Calculated properties

Formula  Symmetry  Case  Theory  Calculated energy band gap [eV]  experiment
CrAu₅  Cmmm  -3.6% uniaxial strain along [010]  DFT-r2SCAN  0.0  -
MnN  I4/mmm  +1% biaxial strain in the (001) plane  DFT-HSE06  0.0  -
NdOBiS₂  P4/nmm  -  rev-vdW-DF2  0.0  -
wurtzite CdSe  P63mc  +4.5% shear strain between [11-20] and [0001]  PBE0-1/3  2.6  unstrained CdSe (P63mc): band gap 1.8 eV (295 K)
Cs₃NbO₄  Imm2  -  mBJ  5.7  -
Ti2ZrSe2Te4  P3m1  +1.6% biaxial strain in the (0001) plane  DFT (LDA)  0.0  -
ordered La₂Ni₃AuSi₀.₅Ge₃.₅  I4̄2m  +2% biaxial strain in the (001) plane  r2SCAN+rVV10  0.0  -
ordered In₀.₂₅Ga₀.₂₅Al₀.₅N  P3m1  -  LDA (VWN)  1.2  -